Crystal	Symmetry	Theory	Result
CdIn5Ga4	P4/mmm	r²SCAN	energy above hull 98 meV/atom
MgNa2Se4U	P2/m	r²SCAN+rVV10	energy above hull 16 meV/atom
V4MnIr5	P4/mmm	r²SCAN	energy above hull 35 meV/atom; cohesive energy 6.30 eV/atom; states at Fermi level 0.75 per eV per atom; unenhanced Sommerfeld coefficient 17.6 mJ/(mol K²); density 14.66 g/cm³; formation energy with spin-orbit coupling -0.542 eV/atom
FeInRhZr	F-43m	r²SCAN	energy above hull 128 meV/atom; states at Fermi level 0.35 per eV per atom; unenhanced Sommerfeld coefficient 3.32 mJ/(mol K²)
AlV2W3	C2/m	r²SCAN	energy above hull 100 meV/atom
CPtV3	R-3m	r²SCAN	energy above hull 65 meV/atom; cohesive energy 6.01 eV/atom; states at Fermi level 0.35 per eV per atom; unenhanced Sommerfeld coefficient 4.15 mJ/(mol K²); density 9.60 g/cm³; formation energy with spin-orbit coupling -0.549 eV/atom
CuI6Np	C2/m	r²SCAN+U+rVV10	energy above hull 85 meV/atom
GaIr4Si3Sr2	P-4m2	r²SCAN	energy above hull 53 meV/atom
Nb6Mn5Fe	Immm	r²SCAN	energy above hull 82 meV/atom
Rb3K2UO6	C2/m	r²SCAN	energy above hull 39 meV/atom; cohesive energy 4.39 eV/atom; density 4.75 g/cm³
Al2La2Zn	C2/m	r²SCAN	energy above hull 26 meV/atom; cohesive energy 3.75 eV/atom; states at Fermi level 0.52 per eV per atom; unenhanced Sommerfeld coefficient 6.15 mJ/(mol K²)
ordered In0.8Ga0.2	P-1	r²SCAN	energy above hull 56 meV/atom
FMoO2	Cm	r²SCAN+U	energy above hull 3 meV/atom
Ca5P3	I4/mcm	r²SCAN+rVV10	energy above hull 53 meV/atom; cohesive energy 3.94 eV/atom; density 2.47 g/cm³
La2Ni3AgAs4	P-4m2	r²SCAN	energy above hull 55 meV/atom
ordered CaIn4.5Ga0.5	P4/mmm	r²SCAN	energy above hull 68 meV/atom